At the DD-RSH-CAM with spin-orbit coupling level, the mercury cadmium fluoride HgCd2F6 in P3112 shows an offset of the lowest direct gap above the band gap calculated with DD-RSH-CAM of 0.01 eV.
At the DD-RSH-CAM with spin-orbit coupling level, the aluminum tantalum nitride AlTaN2 in P63mc shows an offset of the lowest direct gap above the band gap calculated with DD-RSH-CAM of 0.29 eV.
According to DD-RSH-CAM with spin-orbit coupling, SrAgCuSiTe4 in I-4 has an offset of the lowest direct gap above the band gap calculated with DD-RSH-CAM of 0.00 eV.
According to DD-RSH-CAM with spin-orbit coupling, the gallium aluminum nitride GaAl2N3 in P61 has an offset of the lowest direct gap above the band gap calculated with DD-RSH-CAM of 0.00 eV.
According to DD-RSH-CAM with spin-orbit coupling, Mg3Be4Te7 in P21 has an offset of the lowest direct gap above the band gap calculated with DD-RSH-CAM of 0.20 eV.
At the DD-RSH-CAM with spin-orbit coupling level, AgIn2PN4 in Pmn21 shows an offset of the lowest direct gap above the band gap calculated with DD-RSH-CAM of 0.59 eV.
At the DD-RSH-CAM with spin-orbit coupling level, Ba2CdAs2 in Pnma shows an offset of the lowest direct gap above the band gap calculated with DD-RSH-CAM of 0.00 eV.
At the DD-RSH-CAM with spin-orbit coupling level, AgMg2InS4 in Cm shows an offset of the lowest direct gap above the band gap calculated with DD-RSH-CAM of 0.01 eV.